When the reaction TaCl5 → TaCl4* + Cl* at a full inhibitor layer of butanethiol (bound by BuSH → C4H9S* + ½ H2; 6.1 per nm²) on clean (110) facet of W (supercell area of 1.48 nm²) is calculated with r²SCAN+rVV10 (remark: not checked against measurements; a higher saddle may lie on the way; an unconfirmed saddle; the inhibitors move aside, over an unknown barrier), the E_TS relative to the separated reactants is 2.13 eV and the reaction barrier from the adsorbed state is 2.81 eV.

We ran transition-state theory on rev-vdW-DF2//r²SCAN+rVV10 on the reaction MoF6 → MoF5* + F* on aminated monoclinic HfO2(001), with 3.8 bridging NH2 and 3.8 bridging OH per nm² (1.06 nm² cell, gas at 10 Pa) (remark: this method missed its lab check on sticking probabilities; includes a surface proton's move; other bonds change too; the product can fall back, so it assumes a further step that takes 1 s; the slab has a lower form) and found that its log₁₀ of the net reaction rate per surface site (s⁻¹) at 150 °C, side reactions ignored is 4.2, its log₁₀ of the net reaction rate per surface site (s⁻¹) at 250 °C, side reactions ignored is 2.2, its log₁₀ of the net reaction rate per surface site (s⁻¹) at 350 °C, side reactions ignored is -0.1 and its log₁₀ of the net reaction rate per surface site (s⁻¹) at 450 °C, side reactions ignored is -1.7.

We ran transition-state theory on rev-vdW-DF2//r²SCAN+rVV10 on the reaction HfCpCl3 → Hf(C5H5)Cl2* + Cl* (HfCpCl3 = trichloro(cyclopentadienyl)hafnium) at a full inhibitor layer of bis(dimethylamino)dimethylsilane (bound by SiMe2(NMe2)2 → SiC6H17N2* + ½ H2; 1.9 per nm²) on clean (0001) facet of Ru (A = 1.57 nm², P = 10 Pa) (remark: not checked against measurements; from a constrained structure, not a true saddle; the inhibitors move aside, over an unknown barrier; the top may be a constrained point on the way into the layer; with estimated vibrations) and found that its log₁₀ of the net reaction rate per surface site (s⁻¹) at 150 °C, side reactions ignored is -12.2, its log₁₀ of the net reaction rate per surface site (s⁻¹) at 250 °C, side reactions ignored is -10.2 and its log₁₀ of the net reaction rate per surface site (s⁻¹) at 350 °C, side reactions ignored is -8.9.

When the reaction Ru(tmm)(CO)3 → Ru(tmm)(CO)2* + CO (Ru(tmm)(CO)3 = tricarbonyl(trimethylenemethane)ruthenium) at a full inhibitor layer of (dimethylamino)dimethyl(octyl)silane (bound by SiMe2(nOct)(NMe2) + H* → SiC10H23* + C2H7N; 2.8 per nm²) on a-SiO2 (4.1 OH/nm²) (supercell area of 1.45 nm²) is calculated with HSE06-D3(BJ)//r²SCAN+rVV10 (remark: not checked against measurements; from a constrained structure, not a true saddle; one patch of a glass that a learned potential made; the slab has a lower form), the E_TS relative to the separated reactants is 3.62 eV, the reaction barrier from the adsorbed state is 4.37 eV and the E_TS(inhibited) − E_TS(uninhibited), each at its best site is 2.68 eV.

We ran r²SCAN+rVV10 on the reaction HfCl4 → HfCl3* + Cl* at a full inhibitor layer of phenylphosphonic acid (bound by PhPO3H2 → PC6H6O3* + ½ H2; 4.7 per nm²), less one molecule per cell, on clean (111) facet of Cu (supercell area of 1.48 nm²) (remark: the inhibitors move aside, over an unknown barrier) and found that its d_TS(Hf–Cl), reacting atoms is 3.25 Å and its d_TS(Cl–Cu), reacting atoms is 2.45 Å.

We ran r²SCAN+rVV10 on the reaction MoCl5 → MoCl4* + Cl* on La2O3(0001) (hexagonal, hydroxylated, 10.0 OH/nm²) (supercell area of 1.20 nm²) (remark: other bonds change too; the slab has a lower form; the surface has many forms, and lower ones may exist) and found that its d(Mo–O) of the new bond in the product is 1.69 Å and its d(Cl–La) of the new bond in the product is 3.05 Å.

We ran transition-state theory on HSE06-D3(BJ)//r²SCAN+rVV10 on the reaction Ru(EtCp)* + H2 → RuH* + EtCpH on amorphous Ta2O5 with 4.7 OH per nm² after the reaction O-H* + Ru(EtCp)(dmpd) → O-Ru(EtCp)* + Hdmpd (A = 1.27 nm², P = 10 Pa) (remark: not checked against measurements; a bond of the adsorbed molecule is much longer than in the gas; from a constrained structure, not a true saddle; one patch of a glass that a learned potential made; the precursor's own reaction is doubtful; the slab has a lower form; with estimated vibrations) and found that its log10 of the forward rate constant from the adsorbed state (s⁻¹) at 250 °C is 4.8.

We ran transition-state theory on ωB97M-V//r²SCAN+rVV10 on (cyclopentadienyl)tris(dimethylamido)hafnium adsorbed on amorphous Si3N4, surface groups: 4.3 NH2/nm² + 4.3 NH/nm² (supercell area of 1.16 nm²) (remark: not checked against measurements; a lower, reacted state exists; one patch of a glass that a learned potential made; the slab has a lower form) and found that its Arrhenius desorption activation energy of the intact molecule at 250 °C is 1.10 eV, its log10(k_des/s⁻¹) for molecular desorption at 150 °C is 6.1, its log10(k_des/s⁻¹) for molecular desorption at 250 °C is 8.6, its log10(k_des/s⁻¹) for molecular desorption at 350 °C is 10.3 and its log10(k_des/s⁻¹) for molecular desorption at 450 °C is 11.5.

When the reaction [C4H9S]* + MoCl5 → Cl* + [C4H9S]MoCl4 at a full inhibitor layer of butanethiol (bound by BuSH → C4H9S* + ½ H2; 7.0 per nm²) on clean (111) facet of Rh (supercell area of 0.99 nm²) is calculated with optB88-vdW//r²SCAN+rVV10 (remark: not checked against measurements; a surface atom is drawn up, over an unknown barrier; an inhibitor lifts off the surface, over an unknown barrier; from a constrained structure, not a true saddle; its electronic state is in doubt; r2SCAN+rVV10's magnetism here may be an artefact), the E_TS relative to the separated reactants is 2.58 eV.

We ran r²SCAN+rVV10 on HfCl4 adsorbed on a full inhibitor layer of aniline (bound by aniline → C6H6N* + ½ H2; 2.4 per nm²), less one molecule per cell, on clean (110) facet of Ta (supercell area of 1.23 nm²) and found that its closest Cl···Ta contact, Cl of the molecule to Ta of the surface is 2.54 Å, its closest Hf···Ta contact, Hf of the molecule to Ta of the surface is 2.75 Å, its precursor Hf height above the top non-hydrogen atom of the undisturbed layer is 0.0 Å and its sum of the Bader net atomic charges over the adsorbed molecule is -1.22 e.

We ran transition-state theory on rev-vdW-DF2//r²SCAN+rVV10 on the reaction RuO4 → RuO3* + O* at a full inhibitor layer of benzaldehyde (bound by benzaldehyde → benzaldehyde*; 2.2 per nm²), less one molecule per cell, on bare TiN(100) (1.78 nm² cell, gas at 10 Pa) (remark: not checked against measurements; from a constrained structure, not a true saddle; its electronic state is in doubt; with estimated vibrations) and found that its log10 of the probability of reaction per gas-surface collision at 250 °C is 0.0.

We ran optB88-vdW//r²SCAN+rVV10 on the reaction O-H* + MoO2Cl2 → O-MoO2Cl* + HCl at a full inhibitor layer of (dimethylamino)trimethylsilane (bound by SiMe3(NMe2) + H* → SiC3H9* + C2H7N; 2.3 per nm²), less one molecule per cell, on hydroxylated rutile SnO2(110) carrying 4.7 terminal OH per nm² and 4.7 bridging OH per nm² (supercell area of 1.29 nm²) (remark: not checked against measurements; sensitive to the slab's thickness) and found that its E_TS relative to the separated reactants is -0.17 eV, its reaction barrier from the adsorbed state is 0.67 eV, its E_TS(inhibited) − E_TS(uninhibited), each at its best site is -0.03 eV, its E(adsorbed products) − E(separated reactants) is -0.51 eV and its ΔE_r for non-interacting reactants going to non-interacting products is -0.15 eV.